Calculated properties

ordered RbCl$_{0.25}$Br$_{0.75}$ (Pm$\bar{3}$m) was studied in PET-MAD-S 1.6 (machine-learned potential), where its G$_{VRH}$ equals 7.94 GPa, its Young's modulus (Voigt–Reuss–Hill average) equals 19.85 GPa, its stiffness matrix element C11 equals 33.99 GPa, its stiffness matrix element C12 equals 2.80 GPa, its stiffness matrix element C44 equals 4.87 GPa and its Hill-averaged Poisson ratio equals 0.249.